vanadium diselenide (P-3m1, trigonal), chlorine on the selenium site, on 1 of 18 sublattice sites; LDA; density of states within about 0.4 eV of the Fermi level 0.612 states/eV per atom; largest spin moment on one atom 0.000 μB
HfZr3 (P63/mmc); PBEsol; lattice constant a 6.351 Å; lattice constant c 5.085 Å; density 8.453 g/cm³; mean distance to the nearest neighbour 3.132 Å; shortest distance between two atoms 3.132 Å